First-principles data

When *CH₃C(N)CHO → *CH₃C(CH)N + *O over Cu(111) is calculated with optB88-vdW//rev-vdW-DF2 (remark: not checked against measurements), the reaction energy (each species adsorbed separately) is 1.05 eV.